[r2SCAN on r2SCAN+rVV10 geometries] HfO2 (amorphous, 6.7 surface OH per nm²), surface O atom (bonded to 3 Hf; 3.9 Å below the adsorbate-free surface's top heavy atom) beside reacted GeCl4 (split into Cl3Ge (on O) and Cl (on Hf)), coverage 0.84 per nm² (remark: one small patch, and a learned potential made the glass; other products may be lower): atoms-in-molecules (AIM) charge on O in the ground state = -1.27 e, q_Bader(O) with the core hole (hole charge included) = -0.78 e
[r2SCAN on r2SCAN+rVV10 geometries] hydroxylated (001) face of anatase-phase TiO2 bearing 4.7 terminal OH groups per square nanometer, N atom (in C10H31N5Ta; bonded to 2 C and Ta; one of 4 alike) of reacted Ta(NMe2)5 (turned into C10H31N5Ta (with H from the slab, on O)), coverage 0.78 per nm² (remark: the real surface's full reconstruction is left out; other products may be lower): atoms-in-molecules (AIM) charge on N in the ground state = -1.25 e, q_Bader(N) with the core hole (hole charge included) = -1.19 e, core-hole-induced increase in the adsorbate's Bader electron count (overestimates CT) = 0.13, initial-state N 1s CLS range over like atoms (max − min) = 0.32 eV
[r2SCAN+rVV10 on rev-vdW-DF2 geometries] clean (110) facet of RuAl, ordered monolayer of the thiol C11H24OS (R-SH → RS* + ½ H2, R = 11-hydroxyundecyl) (remark: not checked against measurements; r2SCAN+rVV10's magnetism here may be an artefact; a small difference, which magnifies errors): incremental reaction energy per added molecule (3.19 → 3.99 nm⁻², negative if exothermic) = -3.6 eV, incremental reaction energy per added molecule (3.99 → 5.32 nm⁻², negative if exothermic) = -2.7 eV
[harmonic transition-state theory on RPBE//rev-vdW-DF2] reaction TaH3(NH3)Cp2* → TaH2(NH3)Cp2* + H* on N-terminated ε-TaN(10-11) (remark: an adsorbate's ring lies on the surface, and has nearly left its metal; a lower path, on which other bonds change too, may exist): log10 k_fwd (s⁻¹) at 200 °C = 9.6, log10 k_fwd (s⁻¹) at 300 °C = 10.3, log10 k_fwd (s⁻¹) at 400 °C = 10.7, log10 of the reverse reaction rate per site in s⁻¹ at unit coverages and 300 °C = -2.8
[harmonic transition-state theory on r2SCAN+rVV10//rev-vdW-DF2] reaction NiCl2* + SiCl3* → NiCl* + SiCl4* on Ni/Si-terminated NiSi(010) (axes b < a < c) (remark: the same calculation in rev-vdW-DF2 missed its lab check on barriers): base-10 logarithm of the per-site forward rate constant in s⁻¹ at 200 °C and unit coverages = 4.1, base-10 logarithm of the per-site forward rate constant in s⁻¹ at 300 °C and unit coverages = 5.7, base-10 logarithm of the per-site forward rate constant in s⁻¹ at 400 °C and unit coverages = 6.9, log10 of the reverse reaction rate per site in s⁻¹ at unit coverages and 300 °C = 13.1
[DFT-PBEsol] a-InGaZnO4 terminated by OH at an areal density of 6.9 nm⁻², band of the O-H stretch of OH bonded to Ga (one mode per cell) at the reacting site after the step O-Si(SiCl3)Cl2* + H2O → O-Si(SiCl3)Cl(OH)* + HCl (earlier: Si2Cl6 binds at O-H and loses Cl as HCl; SiCl3 = trichlorosilyl), 1.2 nm² cell (remark: not checked against measurements; one small patch, and a learned potential made the glass; another conformer than in r2SCAN+rVV10; the product may have lower forms): surface-normal component of the infrared intensity per cell = 3.8 km/mol
[DFT-PBEsol] TiN(111) with a full layer of O on the sites of the next N layer and H on one O in three, band of the symmetric Mo-O stretch of O bonded to Mo (one mode per cell) at the reacting site after the step O-H* + MoO2Cl2 → O-MoO2Cl* + HCl, 0.9 nm² cell (remark: such values missed their lab check in r2SCAN+rVV10; an idealized termination; the product may have lower forms): ν̃_harm = 946 cm^-1
[r2SCAN on HSE06 geometries] wurtzite ZnO (P63mc), Cu(Zn)-Mg(Zn) associate, charge +1, spin 1, about C1 symmetry, nucleus: O with 1 Cu at 1.90 Å and 3 Zn at 2.04 to 2.05 Å, 1.9 Å from the atom with the most spin (remark: in a test radical the isotropic part was over 25% off the all-electron value): isotropic ¹⁷O hyperfine constant A_iso = -25.1 MHz, anisotropic ¹⁷O hyperfine coupling constant b (A∥ = a + 2b) = -16.0 MHz
[LAK on r2SCAN geometries] amorphous In-Ga-Zn oxide (In:Ga:Zn = 2:1:1), O atom (bonded to 3 In and 1 Ga; 2.56 Å from the defect) at interstitial H (charge +1; as a hydroxyl; nearest metals In at 2.5 Å, In at 2.5 Å, Ga at 2.5 Å, Ga at 2.5 Å and In at 2.9 Å) (remark: such values missed their lab check; a learned potential made the glass): nuclear quadrupole coupling constant C_Q of ¹⁷O = 1.81 MHz
[transition-state theory on HSE06-D3(BJ)//r2SCAN+rVV10] bare (110) face of InP, reaction Sb(CH3)3(g) → Sb(CH3)2* + CH3* (dissociative adsorption; Sb(CH3)2 goes to the P atom and CH3 to the In atom) at two top atoms that face each other across a trough (bare In and bare P), 1.47 nm² cell (remark: r2SCAN+rVV10 missed its lab check on barriers): log10 of the rate constant (s⁻¹) for reaction from the adsorbed state at 400 °C = 3.8, log10 of the rate constant (s⁻¹) for reaction from the adsorbed state at 550 °C = 5.4, log10 of the rate constant (s⁻¹) for reaction from the adsorbed state at 700 °C = 6.5
[DFT (r2SCAN)] amorphous Ga-Zn oxide (Ga:Zn = 1:2), Zn atom (bonded to 4 O; 2.68 Å from the defect) at an O vacancy holding one H (charge -1; as H on metal; the missing O was bonded to 3 Ga; nearest metals Ga at 1.5 Å, Ga at 1.9 Å, Ga at 2.0 Å, Zn at 2.5 Å and Zn at 3.4 Å) (remark: such values missed their lab check; a learned potential made the glass; it may ionize in a larger cell; metals trap two of the electrons, and in HSE06 such forms are almost never as stable as charge +1): ⁶⁷Zn quadrupole coupling C_Q (eQV_zz/h) = 31.1 MHz, ηQ = 0.06
[DFT (r2SCAN)] added carbon atom in amorphous W2C, in one cell, at the most stable site, with nearby atoms W 2.03, W 2.07, W 2.09, W 2.12, W 2.18 Å away (remark: a learned potential made the glass): C vibrational frequency (frozen host, lowest of three modes) = 514 cm^-1, partial-Hessian vibrational frequency (only the C atom displaced, middle of three modes) = 691 cm^-1, highest of the three C vibrational frequencies with host atoms fixed = 764 cm^-1
[DFT (r2SCAN)] amorphous In-Zn oxide (In:Zn = 1:2), O atom (bonded to 1 In and 3 Zn; 2.94 Å from the defect) at an O vacancy holding one H (charge +1; as H on metal; the missing O was bonded to 1 In and 3 Zn; nearest metals Zn at 1.7 Å, Zn at 2.0 Å, Zn at 2.3 Å, In at 2.8 Å and In at 3.1 Å) (remark: not checked against measurements; a learned potential made the glass; includes a lasting rearrangement of the glass; without the cell's charged background, about 0.2 eV higher per unit of positive charge; with the core hole its sign may differ): initial-state oxygen 1s core-electron binding energy minus its mean value in the film without defects = 0.16 eV, initial-state contribution to the O 1s binding energy shift, referenced to the same atom with no defect present = 0.06 eV
[rev-vdW-DF2] reaction SiH3Cl* → SiH2Cl* + H* on Si-terminated tetragonal MoSi2(112) precovered with 3.6 (Cp) per nm², 1.65 nm² cell (remark: this method missed its lab check on clean surfaces' barriers; the layer rearranges into a higher form than its reference, and a lower one may exist; the search may have missed a lower arrangement of the layer; the clean surface's cell may differ in width; it binds differently on the clean surface): transition-state energy relative to that on the clean surface, both referenced to the gas phase = 0.58 eV
[RPBE//r2SCAN+rVV10] RuO2 (110) surface, no adsorbates, etch step *OH + *OH → *O + H2O(g) (H2O forming from OH and a neighbouring OH; once the site has reacted with 2 HCl), 1.18 nm² cell (remark: not checked against measurements; its electronic state is in doubt; r2SCAN+rVV10's magnetism here may be an artefact; the initial surface may have a lower form): reaction energy to the separated products = 1.98 eV, reaction energy with the products still adsorbed = 0.81 eV
[DD-PBE0 on HSE06 geometries] diamond-cubic Ge (Fd-3m), P on Ge's site next to a vacancy of Ge, at the measured lattice, charge -2, spin 1/2, about Cs symmetry, nucleus: Ge with 4 Ge at 2.46 to 2.51 Å, 4.43 Å from the atom with the most spin, mean of 2 alike (remark: probably depends on the cell's size; sensitive to the k-mesh): local spin population from Voronoi analysis = 0.014 electrons
[PBE0-D3(BJ)/SMD//B3LYP-D4] the aqueous cleavage of the Hf-N bond of Hf(NH2)3-NHHf(NH2)3 (a cluster model of a nitrogen-rich nitride of Hf) by HF2⁻, 3 further explicit waters, etchant at 1 mol/L, an alternative to the lowest path found, a path on which the metal first binds the new group (remark: this method missed its lab check; the metal has fewer neighbors than in many solids, so may react far more easily than its film; the metal may hold too few waters; ωB97M-V's barriers on metals are below measured ones; forms with a further bridge, which can be much lower, were left out): maximum Gibbs energy rise from the reactants or any minimum to a later transition state at 25 °C = 43.3 kJ mol⁻¹
[HSE06 ΔSCF on r2SCAN+rVV10 geometries] (110) face of silicon whose topmost atoms each carry a single hydrogen atom, surface Si atom (bonded to 3 Si, and to O of the adsorbate; 2.0 Å below the adsorbate-free surface's top heavy atom) beside reacted H2O2 (split into 2 × OH (on Si)), coverage 0.80 per nm² (remark: other products may be lower): Si 2p3/2 BE (vs. E_vac of the adsorbate-free surface, one-point calibration to experiment) = 104.71 eV, XPS chemical shift of Si 2p3/2 from the substrate component = 0.75 eV
[ωB97M-V//ωB97X-D3(BJ)] gas-phase dissociation GaCl2(hmds)⁺ → GaCl2 + hmds⁺ (rearranged), hmds: bis(trimethylsilyl)amido (remark: not checked against measurements): 0 K dissociation energy = 1.07 eV
[r2SCAN + T-matrix and Boltzmann transport] 4H-SiC (P63mc), Ag on Si's site, 4H polytype, hexagonal (h) Si site, charge -1, 2 unpaired electrons, no free-carrier scattering, 1e20 defects/cm³ (remark: this method missed its lab check on dopants that give free carriers; the defect's scattering is probably a little low; leaves out scattering by the defect's spin or reorientation; may not be converged in the phonon mesh; rough, as its electronic state depends on the k-points; the force constants are rough; sensitive to a small gap between the defect's levels): κ_lat perpendicular to c at 300 K = 113 W/(m K), c-axis lattice thermal conductivity κL at 300 K = 104 W/(m K)
[PBEsol on HSE06 geometries] wurtzite GaN (P63mc), Zn(Ga)-Zn(Ga) associate, charge 0, spin 1, about Cs symmetry, nucleus: Ga with 4 N at 1.92 to 1.95 Å, 3.7 Å from the atom with the most spin, mean of 2 alike (remark: probably depends on the cell's size): nuclear quadrupole coupling constant (NQCC) of gallium-69 = -6.35 MHz, local spin population from Voronoi analysis = 0.000 electrons
[DFT-PBEsol] Sb/V(110), single adatom at a close-packed step (remark: the same calculation in r2SCAN+rVV10 missed its lab check on barriers): Ea for hopping on the upper terrace = 0.118 eV, Ed for hopping along the lower side of the step edge = 0.431 eV, step-descent barrier by hopping, from the upper step edge = 1.136 eV, saddle-point energy for hopping down the step relative to the terrace-diffusion saddle point = 0.985 eV, Eex for descent of the step (from the upper edge) = 0.292 eV, ES barrier for descent by exchange, E_saddle(step) − E_saddle(terrace) = 0.141 eV
[harmonic transition-state theory on RPBE//rev-vdW-DF2] HCOOH(ads) → HCOO(ads) + H(ads) on Me-amd-precovered (3.1 nm⁻²) Ru(0001), 1.59 nm² cell, Me-amd: N,N'-dimethylacetamidinate: log10 of the reverse reaction rate per site in s⁻¹ at unit coverages and 300 °C = 7.1
[rev-vdW-DF2] hydroxyl-covered (0001) face of alpha-Al2O3 with 15.3 bridged OH groups/nm², band of the bend of OH bonded to two Al and Hf (the higher in wavenumber of 2 such; 2 modes per cell) at the reacting site before the step O-H* + O-Hf(OH)3* → (O)2Hf(OH)2* + H2O (earlier: HfCl4 binds at O-H and loses Cl as HCl, then H2O replaces the grafted group's Cl with OH, releasing HCl (three times)), 1.4 nm² cell (remark: such values missed their lab check in r2SCAN+rVV10): mean harmonic wavenumber weighted by IR intensity = 1075 cm^-1